First-principles data

cubic Y2O3 in Ia-3, vacancy of O, charge +2, atom: Y with 5 O at 2.13 to 2.27 Å, 2.6 Å from the defect | HSE06 ΔSCF on r2SCAN geometries (remark: such values missed their lab check, which had only other elements) | ΔE_B(Y 3d) relative to the same site in the perfect lattice: 0.79 eV | Y 3d BE shift referenced to the mean over Y sites in the pristine host: 0.76 eV